ordered Cd0.75Zn0.25S0.125Se0.875 in P3m1, +1.5% (0001) biaxial strain / r2SCAN meta-GGA / ΔE vs. the undeformed cell: 3.320 meV/atom / average of the two in-plane principal stresses (tension taken as positive): 1.298 GPa